Relaxed structures from a DFT study of the reaction O-H* + O-Ta(NMe2)4* → (O)2Ta(NMe2)3* + HNMe2 (later ligand exchange; following O-H* + Ta(NMe2)5 → O-Ta(NMe2)4* + HNMe2; the grafted Ta is bonded to two O and one OH of the surface) on hydroxylated monoclinic HfO2(001), with 7.6 bridging OH per nm²

They can include metastable forms, forms that only their symmetry keeps from distorting, and reference structures, such as a clean host or a free molecule. Many lattices were held, and may come from another functional. Learned potentials proposed many of the starting structures, and made any amorphous part.

A slab (8 C, 39 H, 32 Hf, 4 N, 72 O and 1 Ta atoms), relaxed in r2SCAN+rVV10 with the first 36 atoms held:
156
Lattice="10.179 0 0 0 10.3684 0 0 0 30" pbc="T T F"
H 3.292 1.962 6
H 8.381 1.962 6.001
H 3.289 7.146 6
H 8.379 7.145 6
O 3.831 1.323 6.473
O 8.92 1.324 6.473
O 3.829 6.508 6.472
O 8.919 6.507 6.472
H 0.565 0.193 6.641
H 5.654 0.192 6.641
H 0.564 5.377 6.64
H 5.653 5.374 6.643
O 4.339 3.886 6.775
O 9.429 3.885 6.775
O 4.34 9.07 6.774
O 9.429 9.07 6.774
O 1.188 0.791 7.1
O 6.277 0.791 7.099
O 1.187 5.975 7.099
O 6.276 5.973 7.1
Hf 2.993 4.966 7.691
Hf 8.083 4.966 7.691
Hf 2.994 10.15 7.691
Hf 8.083 10.15 7.691
Hf 5.069 2.406 7.925
Hf 10.158 2.406 7.924
Hf 5.069 7.59 7.924
Hf 10.158 7.59 7.924
O 1.733 3.438 8.218
O 6.823 3.437 8.218
O 1.733 8.621 8.218
O 6.823 8.621 8.218
O 3.591 1.225 9.029
O 8.681 1.225 9.029
O 3.592 6.409 9.028
O 8.681 6.409 9.028
O 4.036 3.886 9.311
O 9.124 3.891 9.312
O 4.035 9.07 9.299
O 9.121 9.071 9.299
O 5.904 1.642 9.821
O 0.804 1.661 9.84
O 0.801 6.844 9.848
O 5.907 6.819 9.826
Hf 2.456 2.786 10.203
Hf 7.551 2.773 10.195
Hf 7.556 7.949 10.189
Hf 2.469 7.953 10.191
Hf 4.689 0.22 10.642
Hf 9.783 0.214 10.643
Hf 4.707 5.395 10.656
Hf 9.799 5.395 10.666
O 1.321 4.296 10.932
O 6.375 9.434 10.928
O 1.302 9.454 10.917
O 6.392 4.254 10.96
O 3.12 1.33 11.591
O 8.214 1.325 11.579
O 3.134 6.502 11.594
O 8.213 6.508 11.617
O 3.612 9.01 11.849
O 8.701 9.008 11.841
O 3.626 3.846 11.878
O 8.713 3.839 11.87
O 0.331 0.863 12.532
O 5.448 0.915 12.499
O 5.461 6.087 12.53
O 0.333 6.043 12.577
Hf 7.162 4.958 12.83
Hf 2.041 10.117 12.789
Hf 7.131 10.129 12.777
Hf 2.08 4.961 12.856
Hf 4.266 2.401 13.252
Hf 9.385 2.407 13.251
Hf 4.241 7.548 13.256
Hf 9.352 7.581 13.263
O 0.946 3.413 13.525
O 5.952 3.51 13.619
O 0.845 8.663 13.588
O 5.912 8.693 13.625
O 2.704 1.267 14.142
O 7.81 1.267 14.117
O 2.667 6.499 14.149
O 7.776 6.477 14.23
O 8.291 3.967 14.446
O 3.155 9.122 14.39
O 8.234 9.125 14.365
O 3.238 3.967 14.497
O 5.007 1.677 15.181
O 10.08 1.778 15.245
O 4.96 6.913 15.252
O 10.005 7.02 15.321
Hf 1.707 2.748 15.465
Hf 6.713 2.743 15.458
Hf 1.688 7.895 15.495
Hf 6.71 7.934 15.459
Hf 3.73 0.186 15.74
Hf 8.84 0.208 15.7
Hf 8.889 5.413 15.869
O 0.548 4.456 16.035
Hf 3.9 5.338 16.054
O 0.468 9.585 16.279
O 5.574 9.584 16.307
O 5.628 4.169 16.494
H 1.169 5.112 16.459
H 6.218 10.251 16.645
O 7.489 1.244 16.667
O 2.389 1.254 16.686
O 2.311 6.395 16.684
H 1.095 10.218 16.694
O 7.211 6.35 16.768
O 8.023 3.71 16.919
O 8.027 8.947 16.878
O 2.897 8.99 16.919
O 2.794 3.76 17.026
H 8.79 8.371 17.021
H 8.445 2.94 17.323
H 3.485 8.361 17.347
H 3.132 3.032 17.555
H 4.809 2.42 17.76
H 5.309 7.907 17.917
H 0.449 6.967 18.123
Ta 6.757 4.937 18.216
N 9.092 5.505 18.202
N 4.766 5.859 18.219
H 8.993 7.618 18.443
H 5.791 1.143 18.491
H 9.707 3.478 18.576
H 0.815 4.665 18.643
C 9.669 6.789 18.63
C 4.783 7.265 18.626
C 5.34 2.128 18.666
H 3.75 7.615 18.762
C 9.933 4.504 18.873
N 6.353 3.112 18.997
H 2.853 5.516 19.04
H 3.948 4.132 19.19
C 3.891 5.216 19.228
H 7.882 1.696 19.321
H 4.615 2.018 19.489
H 5.259 7.391 19.604
H 9.882 6.799 19.706
H 7.621 7.481 19.755
C 7.338 2.482 19.87
H 9.812 4.571 19.965
H 4.172 5.54 20.234
N 6.859 5.542 20.163
H 8.052 3.207 20.258
C 7.398 6.825 20.594
H 6.849 1.998 20.728
H 5.751 3.996 21.082
H 8.309 6.704 21.199
H 6.667 7.351 21.227
C 6.304 4.895 21.341
H 5.627 5.573 21.883
H 7.106 4.625 22.049

A slab (6 C, 32 H, 32 Hf, 3 N, 72 O and 1 Ta atoms), relaxed in r2SCAN+rVV10 with the first 36 atoms held:
146
Lattice="10.179 0 0 0 10.3684 0 0 0 30" pbc="T T F"
H 3.292 1.962 6
H 8.381 1.962 6.001
H 3.289 7.146 6
H 8.379 7.145 6
O 3.831 1.323 6.473
O 8.92 1.324 6.473
O 3.829 6.508 6.472
O 8.919 6.507 6.472
H 0.565 0.193 6.641
H 5.654 0.192 6.641
H 0.564 5.377 6.64
H 5.653 5.374 6.643
O 4.339 3.886 6.775
O 9.429 3.885 6.775
O 4.34 9.07 6.774
O 9.429 9.07 6.774
O 1.188 0.791 7.1
O 6.277 0.791 7.099
O 1.187 5.975 7.099
O 6.276 5.973 7.1
Hf 2.993 4.966 7.691
Hf 8.083 4.966 7.691
Hf 2.994 10.15 7.691
Hf 8.083 10.15 7.691
Hf 5.069 2.406 7.925
Hf 10.158 2.406 7.924
Hf 5.069 7.59 7.924
Hf 10.158 7.59 7.924
O 1.733 3.438 8.218
O 6.823 3.437 8.218
O 1.733 8.621 8.218
O 6.823 8.621 8.218
O 3.591 1.225 9.029
O 8.681 1.225 9.029
O 3.592 6.409 9.028
O 8.681 6.409 9.028
O 4.031 3.887 9.313
O 9.127 3.891 9.303
O 4.035 9.071 9.303
O 9.122 9.069 9.302
O 5.906 1.641 9.821
O 0.807 1.656 9.835
O 0.808 6.838 9.842
O 5.902 6.823 9.828
Hf 2.458 2.781 10.206
Hf 7.556 2.77 10.187
Hf 2.469 7.955 10.196
Hf 7.551 7.951 10.192
Hf 4.693 0.222 10.647
Hf 9.788 0.211 10.642
Hf 4.689 5.403 10.656
Hf 9.801 5.395 10.662
O 1.317 4.282 10.947
O 6.378 4.256 10.936
O 1.306 9.45 10.923
O 6.377 9.438 10.937
O 3.125 1.331 11.593
O 8.218 1.321 11.581
O 3.119 6.509 11.612
O 8.22 6.511 11.601
O 8.707 3.83 11.84
O 3.625 3.851 11.89
O 3.623 9.011 11.86
O 8.701 9.022 11.854
O 0.356 0.876 12.515
O 5.448 0.917 12.509
O 5.451 6.095 12.52
O 0.34 6.058 12.571
Hf 7.138 4.947 12.784
Hf 2.062 10.13 12.794
Hf 7.13 10.136 12.794
Hf 2.079 4.959 12.861
Hf 9.385 2.385 13.232
Hf 4.282 2.411 13.282
Hf 4.254 7.559 13.28
Hf 9.361 7.592 13.258
O 0.902 3.458 13.564
O 5.957 3.52 13.627
O 0.85 8.682 13.591
O 5.928 8.687 13.632
O 7.81 1.276 14.132
O 2.701 1.282 14.152
O 2.7 6.482 14.206
O 7.761 6.463 14.18
O 8.294 3.934 14.367
O 3.158 9.133 14.401
O 8.237 9.136 14.403
O 3.198 3.969 14.5
O 5.025 1.697 15.193
O 10.074 1.762 15.232
O 4.998 6.913 15.283
O 9.999 7.02 15.279
Hf 1.669 2.775 15.497
Hf 6.771 2.754 15.502
Hf 1.647 7.94 15.512
Hf 6.738 7.958 15.488
Hf 3.736 0.215 15.747
Hf 8.843 5.36 15.696
Hf 8.828 0.221 15.753
Hf 3.781 5.406 16.017
O 0.483 4.476 16.146
O 0.459 9.601 16.321
O 5.578 9.597 16.285
O 5.496 4.161 16.412
H 1.1 5.148 16.548
H 6.213 10.271 16.637
O 7.434 1.244 16.675
O 2.403 1.298 16.695
O 2.225 6.45 16.717
H 1.094 10.223 16.739
O 7.377 6.384 16.764
O 7.993 3.925 16.905
O 2.898 9.023 16.926
O 8.004 8.972 16.94
O 2.75 3.823 17.039
H 8.628 8.364 17.348
H 3.425 8.397 17.429
H 3.16 3.089 17.504
H 5.331 7.905 17.853
H 4.668 2.418 18.045
Ta 6.607 4.854 17.969
N 4.709 5.89 18.221
H 9.221 6.58 18.388
C 4.874 7.29 18.628
H 5.782 1.204 18.67
C 5.316 2.175 18.888
H 3.897 7.718 18.902
N 6.338 3.194 19.066
H 3.809 4.208 19.195
H 2.833 5.679 19.179
H 7.861 1.78 19.334
C 3.855 5.29 19.272
C 8.783 6.602 19.39
N 7.622 5.736 19.488
H 5.503 7.383 19.525
H 8.536 7.648 19.632
H 4.697 2.06 19.79
C 7.42 2.633 19.868
H 8.202 3.371 20.041
H 9.567 6.277 20.089
H 4.239 5.542 20.27
H 7.044 2.276 20.838
C 7.204 5.655 20.878
H 6.367 4.965 20.993
H 6.894 6.641 21.259
H 8.028 5.308 21.52

A slab (6 C, 32 H, 32 Hf, 3 N, 72 O and 1 Ta atoms), relaxed in r2SCAN+rVV10 with the first 36 atoms held:
146
Lattice="10.179 0 0 0 10.3684 0 0 0 30" pbc="T T F"
H 3.292 1.962 6
H 8.381 1.962 6.001
H 3.289 7.146 6
H 8.379 7.145 6
O 3.831 1.323 6.473
O 8.92 1.324 6.473
O 3.829 6.508 6.472
O 8.919 6.507 6.472
H 0.565 0.193 6.641
H 5.654 0.192 6.641
H 0.564 5.377 6.64
H 5.653 5.374 6.643
O 4.339 3.886 6.775
O 9.429 3.885 6.775
O 4.34 9.07 6.774
O 9.429 9.07 6.774
O 1.188 0.791 7.1
O 6.277 0.791 7.099
O 1.187 5.975 7.099
O 6.276 5.973 7.1
Hf 2.993 4.966 7.691
Hf 8.083 4.966 7.691
Hf 2.994 10.15 7.691
Hf 8.083 10.15 7.691
Hf 5.069 2.406 7.925
Hf 10.158 2.406 7.924
Hf 5.069 7.59 7.924
Hf 10.158 7.59 7.924
O 1.733 3.438 8.218
O 6.823 3.437 8.218
O 1.733 8.621 8.218
O 6.823 8.621 8.218
O 3.591 1.225 9.029
O 8.681 1.225 9.029
O 3.592 6.409 9.028
O 8.681 6.409 9.028
O 4.035 3.887 9.31
O 9.123 3.891 9.306
O 4.035 9.072 9.303
O 9.122 9.07 9.301
O 5.902 1.644 9.822
O 0.809 1.653 9.837
O 0.806 6.837 9.841
O 5.907 6.822 9.828
Hf 2.461 2.778 10.2
Hf 7.55 2.774 10.193
Hf 2.468 7.953 10.192
Hf 7.555 7.953 10.194
Hf 4.689 0.222 10.646
Hf 9.788 0.212 10.644
Hf 4.706 5.397 10.659
Hf 9.79 5.398 10.657
O 1.308 4.281 10.929
O 1.3 9.445 10.927
O 6.383 9.447 10.926
O 6.383 4.249 10.965
O 3.122 1.326 11.594
O 8.218 1.324 11.579
O 3.127 6.507 11.602
O 8.213 6.507 11.611
O 8.706 9.005 11.849
O 3.621 3.841 11.874
O 8.709 3.837 11.854
O 3.615 9.017 11.857
O 0.337 0.864 12.531
O 5.459 0.929 12.505
O 5.46 6.095 12.523
O 0.338 6.056 12.561
Hf 2.058 4.944 12.826
Hf 7.166 4.964 12.831
Hf 2.042 10.116 12.8
Hf 7.146 10.146 12.774
Hf 9.381 2.411 13.247
Hf 4.275 2.397 13.266
Hf 4.251 7.557 13.257
Hf 9.357 7.573 13.279
O 0.918 3.434 13.554
O 0.855 8.658 13.607
O 5.918 8.705 13.593
O 5.928 3.559 13.662
O 2.703 1.263 14.148
O 7.796 1.301 14.127
O 2.687 6.451 14.18
O 7.785 6.475 14.218
O 8.322 3.961 14.409
O 3.155 9.113 14.412
O 8.242 9.154 14.372
O 3.189 3.943 14.455
O 4.97 1.734 15.221
O 10.078 1.764 15.244
O 4.977 6.919 15.227
O 10.028 6.997 15.329
Hf 6.708 7.992 15.447
Hf 1.689 2.726 15.5
Hf 6.751 2.747 15.478
Hf 1.669 7.92 15.529
Hf 8.829 0.222 15.733
Hf 3.737 0.19 15.758
Hf 3.768 5.357 15.853
Hf 8.872 5.368 15.885
O 0.534 4.419 16.134
O 0.48 9.587 16.302
O 5.577 9.602 16.289
O 7.379 1.181 16.631
O 5.453 4.283 16.569
H 6.222 10.297 16.606
O 2.385 1.253 16.699
H 1.113 5.004 16.672
O 2.382 6.448 16.724
O 7.261 6.475 16.713
H 1.102 10.219 16.727
O 7.839 3.787 16.851
O 8.056 8.972 16.894
O 2.823 3.81 17.02
O 2.924 8.994 16.965
H 8.769 8.361 17.116
H 3.387 3.157 17.446
H 3.477 8.314 17.363
Ta 6.694 5.004 17.964
N 8.883 5.462 18.28
H 9.507 3.449 18.425
H 6.421 8.163 18.424
H 6.849 2.027 18.556
H 8.464 7.498 18.715
N 5.424 6.341 18.842
H 0.012 7.058 18.817
H 4.702 8.343 18.825
C 9.674 4.405 18.922
H 0.569 4.638 18.873
C 9.16 6.709 18.999
C 5.614 7.768 19.039
H 3.332 6.394 19.151
H 4.092 4.832 19.495
C 6.777 2.413 19.574
N 6.592 3.857 19.601
C 4.229 5.912 19.567
H 9.404 4.303 19.983
H 5.939 1.914 20.085
H 7.701 2.126 20.099
H 9.06 6.568 20.086
H 5.859 7.974 20.095
H 4.296 6.185 20.631
C 6.582 4.333 20.971
H 6.513 5.421 21.008
H 5.736 3.908 21.531
H 7.501 4.028 21.494

A slab (6 C, 32 H, 32 Hf, 3 N, 72 O and 1 Ta atoms), relaxed in r2SCAN+rVV10 with the first 36 atoms held:
146
Lattice="10.179 0 0 0 10.3684 0 0 0 30" pbc="T T F"
H 3.292 1.962 6
H 8.381 1.962 6.001
H 3.289 7.146 6
H 8.379 7.145 6
O 3.831 1.323 6.473
O 8.92 1.324 6.473
O 3.829 6.508 6.472
O 8.919 6.507 6.472
H 0.565 0.193 6.641
H 5.654 0.192 6.641
H 0.564 5.377 6.64
H 5.653 5.374 6.643
O 4.339 3.886 6.775
O 9.429 3.885 6.775
O 4.34 9.07 6.774
O 9.429 9.07 6.774
O 1.188 0.791 7.1
O 6.277 0.791 7.099
O 1.187 5.975 7.099
O 6.276 5.973 7.1
Hf 2.993 4.966 7.691
Hf 8.083 4.966 7.691
Hf 2.994 10.15 7.691
Hf 8.083 10.15 7.691
Hf 5.069 2.406 7.925
Hf 10.158 2.406 7.924
Hf 5.069 7.59 7.924
Hf 10.158 7.59 7.924
O 1.733 3.438 8.218
O 6.823 3.437 8.218
O 1.733 8.621 8.218
O 6.823 8.621 8.218
O 3.591 1.225 9.029
O 8.681 1.225 9.029
O 3.592 6.409 9.028
O 8.681 6.409 9.028
O 4.035 3.887 9.312
O 9.125 3.892 9.307
O 4.035 9.07 9.3
O 9.122 9.07 9.298
O 5.903 1.644 9.819
O 0.806 1.659 9.839
O 0.804 6.841 9.847
O 5.905 6.822 9.828
Hf 2.458 2.784 10.204
Hf 7.551 2.775 10.191
Hf 7.556 7.949 10.189
Hf 2.469 7.953 10.192
Hf 4.688 0.223 10.642
Hf 9.787 0.212 10.639
Hf 4.704 5.397 10.66
Hf 9.799 5.394 10.665
O 1.319 4.291 10.937
O 1.302 9.449 10.917
O 6.378 9.442 10.92
O 6.388 4.256 10.955
O 3.119 1.329 11.593
O 8.216 1.323 11.575
O 3.125 6.504 11.609
O 8.215 6.507 11.616
O 8.701 9.006 11.839
O 3.625 3.848 11.881
O 8.711 3.834 11.852
O 3.613 9.011 11.852
O 0.334 0.857 12.526
O 5.454 0.927 12.492
O 5.461 6.093 12.527
O 0.333 6.043 12.582
Hf 7.161 4.955 12.824
Hf 2.042 10.118 12.791
Hf 7.138 10.145 12.762
Hf 2.078 4.953 12.859
Hf 9.393 2.407 13.241
Hf 4.268 2.402 13.265
Hf 4.236 7.545 13.262
Hf 9.348 7.577 13.265
O 0.945 3.411 13.531
O 5.952 3.522 13.627
O 0.842 8.66 13.593
O 5.903 8.709 13.602
O 2.697 1.264 14.144
O 7.814 1.282 14.117
O 2.676 6.475 14.195
O 7.771 6.47 14.23
O 8.325 3.957 14.406
O 3.144 9.116 14.396
O 8.231 9.15 14.359
O 3.223 3.964 14.496
O 4.995 1.676 15.174
O 10.077 1.77 15.244
O 4.966 6.918 15.239
O 9.989 7.029 15.323
Hf 6.751 2.704 15.448
Hf 6.697 7.997 15.427
Hf 1.699 2.74 15.48
Hf 1.656 7.915 15.51
Hf 3.733 0.181 15.742
Hf 8.831 0.216 15.725
Hf 8.894 5.379 15.842
O 0.544 4.462 16.045
Hf 3.808 5.389 16.025
O 0.47 9.593 16.3
O 5.573 9.597 16.301
O 5.502 4.1 16.503
H 1.143 5.125 16.494
O 7.385 1.165 16.644
H 6.224 10.292 16.61
O 2.401 1.255 16.692
O 2.243 6.406 16.716
O 7.185 6.442 16.735
H 1.1 10.225 16.712
O 7.873 3.748 16.848
O 8.041 8.942 16.871
O 2.908 8.974 16.929
O 2.785 3.776 17.036
H 8.768 8.347 17.089
H 3.299 3.061 17.424
H 3.435 8.343 17.426
Ta 6.736 4.935 17.863
H 5.401 7.952 17.915
N 8.919 5.503 18.201
N 4.793 5.916 18.19
H 9.609 3.512 18.362
H 10.131 7.22 18.601
H 0.654 4.741 18.723
C 4.971 7.29 18.667
H 8.37 7.497 18.688
H 6.359 2.331 18.751
C 9.77 4.484 18.829
C 9.164 6.774 18.889
H 4.009 7.711 19.003
H 3.965 4.169 19.097
C 3.974 5.25 19.223
H 2.937 5.606 19.166
H 5.623 7.338 19.558
N 6.721 4.192 19.699
C 6.449 2.765 19.756
H 9.549 4.398 19.902
H 9.203 6.626 19.979
H 4.366 5.468 20.226
H 7.274 2.231 20.25
H 5.519 2.556 20.307
H 7.167 5.85 20.899
C 6.96 4.78 20.992
H 7.818 4.311 21.496
H 6.088 4.662 21.653

A slab (6 C, 32 H, 32 Hf, 3 N, 72 O and 1 Ta atoms), relaxed in r2SCAN+rVV10 with the first 36 atoms held:
146
Lattice="10.179 0 0 0 10.3684 0 0 0 30" pbc="T T F"
H 3.292 1.962 6
H 8.381 1.962 6.001
H 3.289 7.146 6
H 8.379 7.145 6
O 3.831 1.323 6.473
O 8.92 1.324 6.473
O 3.829 6.508 6.472
O 8.919 6.507 6.472
H 0.565 0.193 6.641
H 5.654 0.192 6.641
H 0.564 5.377 6.64
H 5.653 5.374 6.643
O 4.339 3.886 6.775
O 9.429 3.885 6.775
O 4.34 9.07 6.774
O 9.429 9.07 6.774
O 1.188 0.791 7.1
O 6.277 0.791 7.099
O 1.187 5.975 7.099
O 6.276 5.973 7.1
Hf 2.993 4.966 7.691
Hf 8.083 4.966 7.691
Hf 2.994 10.15 7.691
Hf 8.083 10.15 7.691
Hf 5.069 2.406 7.925
Hf 10.158 2.406 7.924
Hf 5.069 7.59 7.924
Hf 10.158 7.59 7.924
O 1.733 3.438 8.218
O 6.823 3.437 8.218
O 1.733 8.621 8.218
O 6.823 8.621 8.218
O 3.591 1.225 9.029
O 8.681 1.225 9.029
O 3.592 6.409 9.028
O 8.681 6.409 9.028
O 4.031 3.887 9.313
O 9.127 3.891 9.303
O 4.035 9.071 9.303
O 9.122 9.069 9.302
O 5.906 1.641 9.821
O 0.807 1.656 9.835
O 0.808 6.838 9.843
O 5.902 6.823 9.828
Hf 2.457 2.781 10.206
Hf 7.556 2.77 10.188
Hf 2.469 7.955 10.196
Hf 7.552 7.951 10.192
Hf 4.692 0.222 10.647
Hf 9.788 0.211 10.642
Hf 4.689 5.403 10.655
Hf 9.801 5.395 10.661
O 1.317 4.283 10.947
O 6.377 4.255 10.937
O 6.377 9.437 10.938
O 1.307 9.45 10.922
O 3.124 1.33 11.593
O 8.217 1.32 11.581
O 3.12 6.509 11.612
O 8.22 6.511 11.601
O 8.707 3.829 11.84
O 3.625 3.851 11.89
O 3.623 9.01 11.86
O 8.701 9.021 11.853
O 0.355 0.875 12.515
O 5.448 0.917 12.508
O 5.451 6.095 12.519
O 0.339 6.057 12.573
Hf 7.137 4.947 12.784
Hf 2.061 10.13 12.794
Hf 7.129 10.136 12.793
Hf 2.079 4.959 12.862
Hf 9.385 2.385 13.232
Hf 4.281 2.411 13.282
Hf 4.254 7.559 13.28
Hf 9.36 7.592 13.258
O 0.902 3.457 13.563
O 5.957 3.52 13.627
O 0.849 8.682 13.59
O 5.927 8.687 13.634
O 7.809 1.276 14.132
O 2.701 1.282 14.152
O 2.7 6.482 14.205
O 7.759 6.463 14.183
O 8.294 3.934 14.368
O 3.157 9.132 14.401
O 8.236 9.136 14.401
O 3.198 3.969 14.5
O 5.026 1.695 15.192
O 10.073 1.762 15.232
O 4.999 6.911 15.285
O 9.997 7.021 15.279
Hf 1.67 2.772 15.497
Hf 6.772 2.751 15.502
Hf 1.646 7.94 15.511
Hf 6.737 7.957 15.489
Hf 3.737 0.214 15.747
Hf 8.843 5.359 15.698
Hf 8.827 0.221 15.752
Hf 3.779 5.405 16.019
O 0.482 4.475 16.144
O 0.459 9.602 16.32
O 5.578 9.596 16.287
O 5.495 4.158 16.413
H 1.099 5.148 16.545
H 6.212 10.27 16.64
O 7.435 1.242 16.676
O 2.401 1.294 16.694
O 2.222 6.45 16.716
H 1.094 10.226 16.735
O 7.379 6.383 16.772
O 7.993 3.924 16.906
O 2.897 9.022 16.925
O 8.005 8.971 16.938
O 2.748 3.82 17.037
H 8.63 8.362 17.342
H 3.421 8.396 17.431
H 3.16 3.095 17.516
H 5.321 7.9 17.851
H 4.685 2.396 18.007
Ta 6.603 4.849 17.968
N 4.699 5.884 18.215
H 9.189 6.59 18.448
C 4.863 7.283 18.625
H 5.77 1.19 18.693
C 5.306 2.169 18.875
H 3.884 7.711 18.897
N 6.329 3.185 19.059
H 3.799 4.203 19.191
H 2.825 5.675 19.177
C 3.846 5.285 19.267
H 7.84 1.765 19.361
C 8.719 6.624 19.435
N 7.578 5.728 19.516
H 5.488 7.375 19.523
H 8.437 7.668 19.645
H 4.658 2.077 19.76
C 7.401 2.63 19.877
H 8.188 3.365 20.042
H 9.487 6.335 20.167
H 4.233 5.537 20.264
H 7.018 2.292 20.851
C 7.143 5.633 20.9
H 6.314 4.931 20.999
H 6.815 6.613 21.282
H 7.963 5.294 21.551

A slab (6 C, 32 H, 32 Hf, 3 N, 72 O and 1 Ta atoms), relaxed in r2SCAN+rVV10 with the first 36 atoms held:
146
Lattice="10.179 0 0 0 10.3684 0 0 0 30" pbc="T T F"
H 3.292 1.962 6
H 8.381 1.962 6.001
H 3.289 7.146 6
H 8.379 7.145 6
O 3.831 1.323 6.473
O 8.92 1.324 6.473
O 3.829 6.508 6.472
O 8.919 6.507 6.472
H 0.565 0.193 6.641
H 5.654 0.192 6.641
H 0.564 5.377 6.64
H 5.653 5.374 6.643
O 4.339 3.886 6.775
O 9.429 3.885 6.775
O 4.34 9.07 6.774
O 9.429 9.07 6.774
O 1.188 0.791 7.1
O 6.277 0.791 7.099
O 1.187 5.975 7.099
O 6.276 5.973 7.1
Hf 2.993 4.966 7.691
Hf 8.083 4.966 7.691
Hf 2.994 10.15 7.691
Hf 8.083 10.15 7.691
Hf 5.069 2.406 7.925
Hf 10.158 2.406 7.924
Hf 5.069 7.59 7.924
Hf 10.158 7.59 7.924
O 1.733 3.438 8.218
O 6.823 3.437 8.218
O 1.733 8.621 8.218
O 6.823 8.621 8.218
O 3.591 1.225 9.029
O 8.681 1.225 9.029
O 3.592 6.409 9.028
O 8.681 6.409 9.028
O 4.035 3.887 9.31
O 9.122 3.889 9.311
O 4.035 9.072 9.306
O 9.122 9.068 9.302
O 5.905 1.643 9.827
O 0.81 1.652 9.827
O 0.808 6.835 9.84
O 5.905 6.822 9.826
Hf 2.459 2.778 10.197
Hf 7.553 2.772 10.198
Hf 2.466 7.954 10.195
Hf 7.552 7.954 10.194
Hf 4.693 0.222 10.649
Hf 9.792 0.213 10.642
Hf 4.698 5.401 10.655
Hf 9.79 5.397 10.658
O 1.309 4.279 10.935
O 1.307 9.447 10.924
O 6.38 9.442 10.938
O 6.38 4.25 10.955
O 3.127 1.333 11.586
O 8.217 1.323 11.593
O 3.128 6.511 11.606
O 8.218 6.512 11.597
O 3.622 3.844 11.876
O 8.703 3.837 11.871
O 3.625 9.018 11.869
O 8.706 9.024 11.854
O 0.36 0.884 12.502
O 5.445 0.915 12.524
O 5.459 6.094 12.515
O 0.349 6.07 12.554
Hf 2.061 4.947 12.831
Hf 7.147 4.954 12.816
Hf 2.062 10.13 12.804
Hf 7.132 10.136 12.799
Hf 4.263 2.405 13.27
Hf 9.371 2.367 13.254
Hf 4.263 7.562 13.27
Hf 9.379 7.599 13.253
O 0.874 3.467 13.559
O 0.864 8.695 13.607
O 5.949 8.671 13.617
O 5.928 3.542 13.655
O 2.731 1.253 14.138
O 7.763 1.275 14.158
O 2.707 6.457 14.19
O 7.819 6.465 14.175
O 8.262 3.923 14.437
O 3.176 9.109 14.436
O 8.253 9.134 14.404
O 3.168 3.951 14.455
O 10.09 1.683 15.184
O 5.045 6.884 15.234
O 5.002 1.754 15.256
O 10.066 7.003 15.268
Hf 1.609 2.847 15.537
Hf 6.713 2.795 15.526
Hf 6.769 7.917 15.459
Hf 1.678 7.966 15.544
Hf 9.012 5.327 15.726
Hf 3.712 0.244 15.766
Hf 8.811 0.225 15.759
Hf 3.747 5.399 15.867
O 0.419 4.3 16.178
O 5.574 9.561 16.252
O 0.44 9.586 16.353
O 5.565 4.324 16.483
O 2.371 1.325 16.69
O 7.518 1.36 16.721
O 2.464 6.578 16.731
H 1.068 10.23 16.75
O 7.449 6.338 16.752
H 6.173 10.147 16.752
O 7.977 8.967 16.949
O 2.901 3.852 17.028
O 2.905 9.096 17.004
O 8.046 3.915 17.056
H 3.474 3.108 17.247
H 3.463 8.369 17.302
H 8.609 8.382 17.379
H 8.543 3.202 17.474
Ta 6.512 5.129 18.099
H 9.508 6.392 18.078
H 5.393 1.738 18.413
H 6.153 8.001 18.479
N 4.973 6.243 18.732
H 4.295 3.074 18.865
H 4.446 8.297 18.87
C 5.21 2.552 19.137
C 9.292 6.249 19.143
C 5.301 7.635 19.054
H 7.718 1.858 19.234
N 6.344 3.459 19.218
H 3.447 4.844 19.172
H 2.946 6.522 19.225
N 7.93 5.831 19.371
H 10.025 5.516 19.514
C 3.773 5.842 19.46
H 9.507 7.207 19.643
C 7.472 2.761 19.814
H 8.351 3.406 19.85
H 5.028 2.082 20.114
H 5.551 7.725 20.121
H 3.961 5.867 20.545
H 7.233 2.441 20.839
C 7.647 5.832 20.8
H 6.628 5.491 20.995
H 7.765 6.842 21.218
H 8.334 5.171 21.352
